| formula | symmetry | functional | surface energy [J m-2] | surface ionization energy [eV] |
|---|---|---|---|---|
| antiferroelectric NaCN | Pmmn | r2SCAN, for its lowest face | 0.15 | 7.06 |